Computed values

With r2SCAN+rVV10, we obtain for Tl2SnGeCl6 (Cm) a valence-band hole effective mass at an angle of 7° to c of 0.70 m_e, a hole effective mass along the b axis of 1.2 m_e and a m_h at 7° to the (100) plane normal of 8.0 m_e.

Calculations on Ca2Rh3Si5 (C2/c, No. 15) with r²SCAN yield an elastic constant C44 of 75.4 GPa, an elastic constant C55 of 72.7 GPa, an elastic constant C66 of 79.2 GPa, an elastic constant C15 of 4.4 GPa, an elastic constant C25 of 1.8 GPa and an elastic constant C35 of -0.5 GPa.

Calculations on Ni8BAs2 (C2/m, No. 12) with r²SCAN yield a mean atoms-in-molecules (AIM) charge on Ni of 0.08 e, a mean atoms-in-molecules (AIM) charge on B of -0.19 e and a mean atoms-in-molecules (AIM) charge on As of -0.22 e.

Calculations on Ba3As2 (P-3m1, No. 164) with r2SCAN+rVV10 yield a pressure coefficient of the band gap dE_g/dP of -86.6 meV/GPa, a calculated dE_g/d ln V of 2.87 eV, a calculated derivative of the smallest direct gap with respect to ln V of 2.99 eV and an incompressibility K of 33.1 GPa.

Calculations on NaLi2Bi (Fm-3m, No. 225) with r2SCAN shifted to the HSE06 gap yield a refractive index in the long-wavelength limit of 3.18, an electronic contribution to the dielectric constant of 10.1, a RI at 589 nm of 3.84, a lowest photon energy with direct absorption coefficient α_dir ≥ 1 μm⁻¹ of 1.13 eV, a calculated excess of the optical onset over the energy gap of 0.30 eV and a lowest photon energy with direct absorption coefficient α_dir ≥ 10 μm⁻¹ of 2.14 eV.

With r²SCAN, we obtain for NdMgSn (I4/mmm) a real part of the dielectric constant at a wavelength of 633 nm of 5.6 and a dielectric loss factor ε″ at 633 nm wavelength of 15.

With r2SCAN+U, we obtain for Mn3OF8 (Cc, No. 9) a m_e* of 4.20 m_e.

Calculations on TaFeRuAl (F-43m, No. 216) with r²SCAN yield a m_e* of 0.35 m_e.